DFT results

* Au6GaGe in P-1: r²SCAN width of hyperbolic range 0.00 eV, mean interband ε2 from 800 to 2500 nm 61
* HfAu2Zn in P4/mmm: r²SCAN width of hyperbolic range 0.00 eV, mean interband ε2 from 800 to 2500 nm 32
* Ag3 Ga3 Sr1 in R-3m: r²SCAN width of hyperbolic range 0.00 eV, mean interband ε2 from 800 to 2500 nm 55
* Pt4 Th3 in R-3: r²SCAN width of hyperbolic range 0.00 eV, mean interband ε2 from 800 to 2500 nm 47
* In1 La2 Ni2 Pd5 in P4/mbm: r²SCAN width of hyperbolic range 0.00 eV, mean interband ε2 from 800 to 2500 nm 39
* P2 Pt7 Sn1 in I4/mmm: r²SCAN width of hyperbolic range 0.00 eV, mean interband ε2 from 800 to 2500 nm 43
* Al5 Ba1 Mg7 in Imm2: r²SCAN width of hyperbolic range 0.00 eV, mean interband ε2 from 800 to 2500 nm 69
* Ca3 Y1 Zn4 in P4/mmm: r²SCAN width of hyperbolic range 0.00 eV, mean interband ε2 from 800 to 2500 nm 25
* Mo2 Pt1 Rh6 in C2/m: r²SCAN width of hyperbolic range 0.00 eV, mean interband ε2 from 800 to 2500 nm 99
* Au1 Pd1 Si2 Sr1 in I-4m2: r²SCAN width of hyperbolic range 0.00 eV, mean interband ε2 from 800 to 2500 nm 21
* Cu1 Mg4 Rh1 in P4/mmm: r²SCAN width of hyperbolic range 0.00 eV, mean interband ε2 from 800 to 2500 nm 27
* In2 Pd4 Sc3 in P-3m1: r²SCAN width of hyperbolic range 0.00 eV, mean interband ε2 from 800 to 2500 nm 45
* In2 La1 Mg3 in Immm: r²SCAN width of hyperbolic range 0.00 eV, mean interband ε2 from 800 to 2500 nm 37
* Al5 Sc4 Y1 in P4/mmm: r²SCAN width of hyperbolic range 0.00 eV, mean interband ε2 from 800 to 2500 nm 22
* Ba2AuIn7 in P-4m2: r²SCAN width of hyperbolic range 0.00 eV, mean interband ε2 from 800 to 2500 nm 27
* Ca3Mg2In9 in Immm: r²SCAN width of hyperbolic range 0.00 eV, mean interband ε2 from 800 to 2500 nm 37
* As2 Ba1 Ni4 in R-3m: r²SCAN width of hyperbolic range 0.00 eV, mean interband ε2 from 800 to 2500 nm 29
* Pd5 Pt1 Sn4 in Immm: r²SCAN width of hyperbolic range 0.00 eV, mean interband ε2 from 800 to 2500 nm 34
* Al3 La2 Mn1 in R-3m: r²SCAN width of hyperbolic range 0.00 eV, mean interband ε2 from 800 to 2500 nm 46
* Ga5 Mg1 Pd2 in Immm: r²SCAN width of hyperbolic range 0.00 eV, mean interband ε2 from 800 to 2500 nm 46
* Mg5Rh6Zn in Immm: r²SCAN width of hyperbolic range 0.00 eV, mean interband ε2 from 800 to 2500 nm 18
* Ca2HfPt4Si3 in P-4m2: r²SCAN width of hyperbolic range 0.00 eV, mean interband ε2 from 800 to 2500 nm 31
* Co3 Mg2 P1 in R-3m: r²SCAN width of hyperbolic range 0.00 eV, mean interband ε2 from 800 to 2500 nm 38
* Au1 Rh6 Sc5 in Immm: r²SCAN width of hyperbolic range 0.00 eV, mean interband ε2 from 800 to 2500 nm 39